Computed values

With r²SCAN-D4//ωB97X-D3(BJ), we obtain for the gas-phase dissociative electron attachment e⁻ + Hf(MeCp)(NMe2)3 → Hf(MeCp)(NMe2)2 + NMe2⁻ (remark: not checked against measurements) a thermochemical threshold energy at 0 K of 3.25 eV.
Calculations on the gas-phase dissociative ionization e⁻ + InMe(tBu) → In(tBu)⁺ + CH3 + 2 e⁻ with ωB97M-V//ωB97X-D3(BJ) (remark: not checked against measurements) yield a thermochemical threshold energy at 0 K of 7.62 eV.
With r²SCAN-D4//ωB97X-D3(BJ), we obtain for the gas-phase dissociative electron attachment e⁻ + SiF3(OiPr) → SiF2(OiPr)⁻ + F (remark: not checked against measurements) a thermochemical threshold energy at 0 K of 5.05 eV.
With CCSD(T)//ωB97X-D3(BJ), we obtain for the gas-phase dissociative electron attachment e⁻ + NHiPr → MeCH=NH + CH3⁻ (parent molecule: isopropylaminyl radical) (remark: not checked against measurements) a thermochemical threshold energy at 0 K of 0.61 eV.
With PBE0-D3(BJ)//ωB97X-D3(BJ), we obtain for the gas-phase dissociative electron attachment e⁻ + Sn(OtBu)4 → Sn(OtBu)3⁻ + OtBu (remark: not checked against measurements) a thermochemical threshold energy at 0 K of 0.31 eV.
With ωB97M-V//ωB97X-D3(BJ), we obtain for the gas-phase ion-pair formation e⁻ + MoO2Cl(OiPr) → MoO2(OiPr)⁺ + Cl⁻ + e⁻ (remark: not checked against measurements) a thermochemical threshold energy at 0 K of 9.14 eV.
Calculations on the gas-phase ion-pair formation e⁻ + Y(OMe)3 → Y(OMe)2⁺ + OCH3⁻ + e⁻ with B2GP-PLYP-D3(BJ)//ωB97X-D3(BJ) (remark: not checked against measurements) yield a thermochemical threshold energy at 0 K of 8.68 eV.
With B2GP-PLYP-D3(BJ)//ωB97X-D3(BJ), we obtain for e + CBr → C+ + Br- + e (ion-pair production, gas phase) (remark: not checked against measurements) a thermochemical threshold energy at 0 K of 11.37 eV.
With ωB97M-V//ωB97X-D3(BJ), we obtain for the gas-phase ion-pair formation e⁻ + Mn(EtCp) → Mn⁺ + EtCp⁻ + e⁻ (remark: not checked against measurements) a thermochemical threshold energy at 0 K of 7.99 eV.
Calculations on Li⁻ formation from gaseous Li(OAc) by electron attachment with loss of neutral OAc with ωB97M-V//ωB97X-D3(BJ) (remark: not checked against measurements) yield a thermochemical threshold energy at 0 K of 4.80 eV.
Calculations on the gas-phase dissociative electron attachment e⁻ + n-C3F7OCH3 → C2F5 + CH3OCF2⁻ (rearranged) (parent molecule: heptafluoropropyl methyl ether) with r²SCAN-D4//ωB97X-D3(BJ) (remark: not checked against measurements) yield a thermochemical threshold energy at 0 K of -0.24 eV.
Calculations on the gas-phase ion-pair formation e⁻ + Ni(CO)(PMe3) → Ni(PMe3)⁻ (as loosely held pieces) + CO⁺ + e⁻ with ωB97M-V//ωB97X-D3(BJ) (remark: not checked against measurements; the double hybrid and the other functionals disagree) yield a thermochemical threshold energy at 0 K of 15.99 eV.
Calculations on the gas-phase ion-pair formation e⁻ + InCl2(NC4H8) → InCl(NC4H8)⁺ (as loosely held pieces) + Cl⁻ + e⁻ (ligand: pyrrolidino) with B2GP-PLYP-D3(BJ)//ωB97X-D3(BJ) (remark: not checked against measurements) yield a thermochemical threshold energy at 0 K of 4.94 eV.
With ωB97M-V//ωB97X-D3(BJ), we obtain for the gas-phase dissociative ionization e⁻ + SnMe(NMe2)3 → SnMe(NMe2)2⁺ + NMe2 + 2 e⁻ (remark: not checked against measurements) a thermochemical threshold energy at 0 K of 8.61 eV.
With B2GP-PLYP-D3(BJ)//ωB97X-D3(BJ), we obtain for the gas-phase ion-pair formation e⁻ + MoCp(OMe) → MoCp⁺ + OCH3⁻ + e⁻ (remark: not checked against measurements) a thermochemical threshold energy at 0 K of 9.26 eV.
With PBE0-D3(BJ)//ωB97X-D3(BJ), we obtain for the process WBr3(g) + e⁻ → WBr2(g) + Br⁺(g) + 2e⁻ (remark: not checked against measurements) a thermochemical threshold energy at 0 K of 15.56 eV.
Calculations on the IrO2I + I⁻ channel of DEA to gaseous IrO2I2 with r²SCAN-D4//ωB97X-D3(BJ) (remark: not checked against measurements) yield a thermochemical threshold energy at 0 K of -2.14 eV.
Calculations on the gas-phase dissociative electron attachment e⁻ + GaMe2(OAc) → GaMe2⁻ + OAc with r²SCAN-D4//ωB97X-D3(BJ) (remark: not checked against measurements) yield a thermochemical threshold energy at 0 K of 3.79 eV.
With r²SCAN-D4//ωB97X-D3(BJ), we obtain for the gas-phase dissociative ionization e⁻ + dmamp → CH2NMe2 + Me2CO⁺ + 2 e⁻ (parent molecule: 1-dimethylamino-2-methyl-2-propoxyl radical) (remark: not checked against measurements) a thermochemical threshold energy at 0 K of 9.19 eV.
With CCSD(T)//ωB97X-D3(BJ), we obtain for the gas-phase dissociative electron attachment e⁻ + RhMe2 → RhMe⁻ + CH3 (remark: not checked against measurements; spin-contaminated) a thermochemical threshold energy at 0 K of 1.45 eV.
With CCSD(T)//ωB97X-D3(BJ), we obtain for the gas-phase dissociative ionization e⁻ + SiOBr2 → SiOBr⁺ + Br + 2 e⁻ (remark: not checked against measurements) a thermochemical threshold energy at 0 K of 12.53 eV.
Calculations on the SOBr + Br⁻ channel of DEA to gaseous SOBr2 with PBE0-D3(BJ)//ωB97X-D3(BJ) (remark: not checked against measurements) yield a thermochemical threshold energy at 0 K of -1.61 eV.
With ωB97M-V//ωB97X-D3(BJ), we obtain for the gas-phase ion-pair formation e⁻ + 1,2,4,5-C6H2F4 → C6HF4⁺ (SMILES Fc1[c]c(F)c(F)cc1F) + H⁻ + e⁻ (parent molecule: 1,2,4,5-tetrafluorobenzene) (remark: not checked against measurements; a ground state's spin is unsure; spin-contaminated) a thermochemical threshold energy at 0 K of 13.67 eV.
With B2GP-PLYP-D3(BJ)//ωB97X-D3(BJ), we obtain for the gas-phase dissociative ionization e⁻ + BMe2F → BMeF + CH3⁺ + 2 e⁻ (remark: not checked against measurements) a thermochemical threshold energy at 0 K of 14.20 eV.
Calculations on the IrO3 + O⁻ channel of DEA to gaseous IrO4 with r²SCAN-D4//ωB97X-D3(BJ) (remark: not checked against measurements; the double hybrid and the other functionals disagree) yield a thermochemical threshold energy at 0 K of 1.52 eV.
Calculations on the gas-phase dissociative ionization e⁻ + HNsBu2 → CH3CH2CH(CH3)NHC(CH3)CH2CH3⁺ + H + 2 e⁻ (parent molecule: di-sec-butylamine) with r²SCAN-D4//ωB97X-D3(BJ) yield a thermochemical threshold energy at 0 K of 8.30 eV.
With CCSD(T)//ωB97X-D3(BJ), we obtain for the process ScCl3(AsH3)(g) + e⁻ → ScCl2(AsH3)(g) + Cl⁺(g) + 2e⁻ (remark: not checked against measurements) a thermochemical threshold energy at 0 K of 18.41 eV.
Calculations on dissociative electron capture by gaseous MoFCl3 to give MoCl3⁻ and atomic fluorine with ωB97M-V//ωB97X-D3(BJ) (remark: not checked against measurements) yield a thermochemical threshold energy at 0 K of 2.06 eV.
With PBE0-D3(BJ)//ωB97X-D3(BJ), we obtain for the gas-phase dissociative electron attachment e⁻ + GaMe2(hfac) → GaMe(hfac)⁻ + CH3 (hfac: hexafluoroacetylacetonato) (remark: not checked against measurements; a ground state's spin is unsure) a thermochemical threshold energy at 0 K of 1.23 eV.
With ωB97M-V//ωB97X-D3(BJ), we obtain for the process BrF2(g) + e⁻ → BrF(g) + F⁺(g) + 2e⁻ (remark: not checked against measurements) a thermochemical threshold energy at 0 K of 18.70 eV.
With r²SCAN-D4//ωB97X-D3(BJ), we obtain for the gas-phase dissociative ionization e⁻ + Ru(EtCp)Et(CO)2 → RuEt(CO)2 + EtCp⁺ + 2 e⁻ (remark: not checked against measurements; a ground state's spin is unsure) a thermochemical threshold energy at 0 K of 11.35 eV.
With CCSD(T)//ωB97X-D3(BJ), we obtain for the gas-phase ion-pair formation e⁻ + Mo(CO)2(CNMe) → Mo(CO)(CNMe)⁻ + CO⁺ + e⁻ (CNMe: methyl isocyanide) (remark: not checked against measurements; some of this molecule's thresholds have a large triples correction) a thermochemical threshold energy at 0 K of 15.19 eV.